Calculated properties

| Compound | Symmetry | Case | Method | Remark | Change in the rigid work of separation per Os atom (from the pure crystal's) [eV] | Peak traction (in rigid separation, estimated at r2SCAN's peak opening) [GPa] | Relative change in the peak traction (from the pure crystal's, estimated at r2SCAN's peak opening) [%] |
|---|---|---|---|---|---|---|---|
| hexagonal Ru | P6_3/mmc | cleavage along a (0001) plane doped with Os at Ru sites, Os areal density 3.95 nm⁻², i.e. 1 per 4 in-plane primitive cells, uncharged cell, interlayer spacing 2.13 Å at the cut | r2SCAN+rVV10 on r2SCAN geometries | not checked against measurements | 0.12 | 42.9 | 2.1 |